Calculated properties

Pca2₁ Hf0.5Zr0.5O2 with Ga on 12.5% and Ta on 12.5% of the cation sites, stress-free, one quasi-random Hf12Zr12Ga4Ta4O64 cell / r2SCAN+rVV10 / volume per cation site: 32.95 Å³ / mean polar displacement of the anions from their fluorite sites: 0.233 Å
amorphous gallium zinc oxide with an atomic Ga:Zn ratio of 1:1, O vacancy (charge +1; the missing O was bonded to 2 Ga and 1 Zn; nearest metals Ga at 1.8 Å, Zn at 2.0 Å, Ga at 2.7 Å, Ga at 3.5 Å and Ga at 3.6 Å) / LAK on r2SCAN geometries (remark: not checked against measurements; a learned potential made the glass; this form is never the stable one in HSE06) / standard deviation of the whole ESR pattern from In, Ga and H hyperfine splittings: 108.3 mT / standard deviation of the whole ESR pattern from In, Ga and H hyperfine splittings (without the nucleus that adds most): 1.2 mT / participation ratio of the spin (as a share of a cell of about 160 atoms): 0.030
w-aluminium nitride, nitrogen vacancy (VN), net spin 0 μB at charge -1 and 1 μB at charge -2 / DFT (r2SCAN) (remark: the spin is unsure; a lower electronic state was found; such values missed their lab check) / emission width at 0 K (hole capture at charge -2): 0.41 eV
boron nitride (BN) [F-43m, cubic], 3-layer microtwin on (111), both faces together / DFT (r2SCAN) / expansion normal to the fault: 0.037 Å / step in an electron's potential energy across the fault (going towards the cation face): 0.083 eV
the reaction Co(CO)(NO)* → Co(CO)* + NO* on Si-terminated CoSi2(111) / harmonic transition-state theory on rev-vdW-DF2 (remark: this method missed its lab check on barriers; the saddle has no imaginary mode on a rigid slab) / log10 of the forward rate constant in s⁻¹ (200 °C): 8.0 / log10 of the forward rate constant in s⁻¹ (300 °C): 8.9 / log10 of the forward rate constant in s⁻¹ (400 °C): 9.6 / log10 of the backward rate constant in s⁻¹ (300 °C, per site at unit coverages): 7.7
amorphous gallium zinc oxide with an atomic Ga:Zn ratio of 5:1, O atom (bonded to 3 Ga; 2.96 Å from the defect) at interstitial H (charge -1; as a hydroxyl; nearest metals Ga at 2.4 Å, Ga at 2.6 Å, Ga at 2.6 Å, Ga at 2.8 Å and Zn at 2.8 Å) / DFT (r2SCAN) (remark: such values missed their lab check; a learned potential made the glass; it may ionize in a larger cell; metals trap two of the electrons, and in HSE06 such forms are almost never as stable as charge +1; includes a lasting rearrangement of the glass; the sign means little, as η is near 1) / quadrupole coupling C_Q of ¹⁷O: -4.39 MHz / field-gradient asymmetry η: 0.95
reactant complex of the gas-phase ligand exchange Nb((CH3)3CN)(N(CH3)2)3 + AlCl3 → Nb((CH3)3CN)(N(CH3)2)2Cl + Al(N(CH3)2)Cl2, singlet / ωB97X-D3(BJ) / Al-N distance (bond that the reaction forms): 1.90 Å / Al-N Mayer bond order (bond that the reaction forms): 0.70
amorphous phase of In-Ga-Zn-O with 3:1:2 cation stoichiometry, O atom (neighbours Ga at 1.81 Å (which has 5 O), Zn at 2.01 Å (4 O), In at 2.09 Å (6 O), In at 2.48 Å (6 O)), defect-free, quenched sample 2, 1 eV broadening, energy scale calibrated to ZnO's measured peak / LAK with a full core hole on r2SCAN geometries (remark: not checked against measurements; a learned potential made the glass) / peak cross-section of the O K-edge absorption (1st of 4 peaks): 0.91 Mb / peak cross-section of the O K-edge absorption (2nd of 4 peaks): 0.82 Mb / peak cross-section of the O K-edge absorption (3rd of 4 peaks): 0.56 Mb / peak cross-section of the O K-edge absorption (4th of 4 peaks): 0.41 Mb
hydrogen interstitial (H_i) in amorphous Ga-Zn oxide with Ga:Zn = 1:5, 150-atom sample no. 2 / r2SCAN + transition-state theory (remark: a learned potential made the glass; the activation energy is too high, to judge by measurements) / log10 of the defect's diffusivity in cm²/s (at 100 °C, Fermi level at the conduction band minimum, with trapping at charge -1): -17.3 / log10 of the defect's diffusivity in cm²/s (at 200 °C, Fermi level at the conduction band minimum, with trapping at charge -1): -13.9 / log10 of the defect's diffusivity in cm²/s (at 300 °C, Fermi level at the conduction band minimum, with trapping at charge -1): -11.8 / log10 of the defect's diffusivity in cm²/s (at 400 °C, Fermi level at the conduction band minimum, with trapping at charge -1): -10.3
AlH(MeCp) adsorbed on Al/Sc-terminated Al3Sc(111) / rev-vdW-DF2 (remark: this method missed its lab check) / formation energy (against Al(s), CH4(g) and H2(g)): 5.07 eV
rutile SnO2 [P42/mnm], Ag on Sn's site, in its lowest form at each charge / DFT (r2SCAN) (remark: not checked against measurements) / relaxation volume (charge -1, Fermi level at the valence band top): 4.1 Å³ / relaxation volume (charge -1, Fermi level at the conduction band bottom): -4.5 Å³
monoclinic hafnium(IV) oxide [P21/c, monoclinic], hafnium vacancy paired with an interstitial hydrogen atom (V_{Hf}–H_{i}), charge -1, atom: O with 1 H at 0.97 Å and 2 Hf at 2.07 to 2.14 Å, 1.0 Å from the defect / PBEsol ΔSCF on r2SCAN geometries (remark: such values missed their lab check) / core-level O 1s binding-energy shift (relative to the same site in the perfect crystal): 1.15 eV / core-level O 1s binding-energy shift (relative to the mean over O's sites in the perfect crystal): 0.91 eV
diamond (carbon), interstitial phosphorus atom (P_{i}) / r2SCAN with HSE06 band edges (remark: a lower state may be missing) / zero phonon line (electron capture at charge +1): 3.68 eV / relaxation energy (electron capture at charge +1): 0.14 eV / mean phonon energy (electron capture at charge +1): 137 meV / lower bound on the Huang Rhys factor (electron capture at charge +1): 1.1 / classical barrier to nonradiative capture (electron capture at charge +1): 21.68 eV / emission width at 300 K (electron capture at charge +1): 0.33 eV
amorphous phase of In-Ga-Zn-O with 4:2:3 cation stoichiometry, O atom (of a hydroxyl; neighbours Zn at 2.02 Å (which has 4 O), Zn at 2.05 Å (4 O), In at 2.30 Å (6 O); H at 0.993 Å; 0.99 Å from the defect) at interstitial H (charge +1; as a hydroxyl; nearest metals Zn at 2.3 Å, Zn at 2.4 Å, In at 2.7 Å, In at 2.8 Å and Ga at 2.9 Å) / HSE06 ΔSCF on r2SCAN geometries (remark: a learned potential made the glass; the structure isn't a minimum in HSE06; includes a lasting rearrangement of the glass; without the cell's charged background, about 0.2 eV higher per unit of positive charge) / core-level O 1s binding-energy shift (relative to its element's mean in the defect-free film): 1.50 eV
complex formation step Cu(C2H3N3)(OH) + C2H2N3⁻ ⇄ Cu(C2H2N3)2⁻ + H2O in aqueous medium, ligand, in any protonation state: 1,2,4-triazole / ωB97M-V/C-PCM//B3LYP-D4 with no outer waters (remark: the same calculation in ωB97M-V/SMD missed its lab check) / log10 of the binding constant at 25 °C: 12.0
reaction Hf(MeCp)(NH2)* → Hf(MeCp)(NH)* + H* on Hf/N-terminated HfN(100) / RPBE//rev-vdW-DF2 (remark: the program warned about an electronic state; the barrier may be too low, as DFT didn't follow the whole path) / activation barrier from the adsorbed reactant: 0.83 eV
β-Sn (201)[010] symmetric tilt grain boundary / DFT (PBEsol) (remark: the same calculation in r2SCAN missed its lab check; a lower structure may exist; may depend on the cell's size; the boundary is a wide layer; sensitive to the k-points) / grain boundary energy: 0.220 J/m²
otherwise clean Si(111)-(2×2) with adatoms, reaction Br* + H* → HBr(g) (recombinative desorption) at an adatom and the nearest rest atom (Si-Br and Ge-H), 1.54 nm² cell / HSE06-D3(BJ)//r2SCAN+rVV10 (remark: r2SCAN+rVV10 missed its lab check on barriers; the saddle may be that of another motion) / activation barrier: 1.95 eV / reverse barrier (from the adsorbed products): 0.02 eV / overall barrier (largest rise from any state to a later one, desorption included): 2.39 eV
PSG with a 1:8 P:Si atomic ratio (modeled as Si32P4O74), reaction Si-O + NH3 → Si-NH2 + H-O of one molecule with one Si-O bond, at one 1.6 Å bond picked as typical, with the attacked Si bonded to 4 O, and the leaving O to 2 Si at an angle of 161° to the bond, with the molecule beside it, before it reacts / r2SCAN+rVV10 (remark: the glass is a bond-switching model) / Bader charge of the attacked Si: 3.27 e / Bader charge of the leaving O: -1.63 e / Bader charge of the molecule's N: -1.19 e / Bader charge of the transferred H: 0.40 e
5-layer stack of WS2 in AbA BcB CaC BcB CbC stacking, sites lettered from the bottom, anions in capitals / r2SCAN+rVV10 (remark: not checked against measurements) / valence band maximum relative to the vacuum above (at Γ): -5.300 eV / share of the valence band maximum on layer 1 from the bottom: 4 % / share of the valence band maximum on layer 2 from the bottom: 24 % / share of the valence band maximum on layer 3 from the bottom: 43 % / share of the valence band maximum on layer 4 from the bottom: 24 % / share of the valence band maximum on layer 5 from the bottom: 4 %
amorphous In-Ga-Zn oxide (In:Ga:Zn = 1:2:1), Ga atom (bonded to 5 O; 2.39 Å from the defect) at interstitial H (charge +1; as a hydroxyl; nearest metals Ga at 2.4 Å, Ga at 2.4 Å, Zn at 2.4 Å, Ga at 2.7 Å and Zn at 2.9 Å) / LAK on r2SCAN geometries (remark: such values missed their lab check; a learned potential made the glass; the sign means little, as η is near 1) / quadrupole coupling C_Q of ⁷¹Ga: -5.0 MHz
zinc-blende BP [F-43m], interstitial Al, charge +3 / DFT (r2SCAN) / on-site force constant of Al (in any direction): 20.0 eV/Å²
Al(CH3)Cl2(ads) → Al(CH3)Cl(ads) + Cl(ads) on Al-terminated Al3Ta(110) / harmonic transition-state theory on optB88-vdW//rev-vdW-DF2 (remark: the same calculation in rev-vdW-DF2 missed its lab check on barriers) / log10 of the forward rate constant in s⁻¹ (200 °C): 7.7 / log10 of the forward rate constant in s⁻¹ (300 °C): 8.6 / log10 of the forward rate constant in s⁻¹ (400 °C): 9.3 / log10 of the backward rate constant in s⁻¹ (300 °C, per site at unit coverages): 12.3 / log10 of the reaction probability per collision from the gas (300 °C): 0.0
R3m-phase InGaZnO4 doped on the In site at Ta/(Ta + In) = 25 at.% (3.1×10²¹ Ta atoms/cm³), crystal with Ga and Zn in separate layers, periodic array of neutral dopants, at the undoped r2SCAN lattice, no spin-orbit coupling / HSE06 on r2SCAN geometries (remark: this method missed its lab check) / optical effective mass of the electrons: 0.736 m_e / unscreened plasma energy: 2.40 eV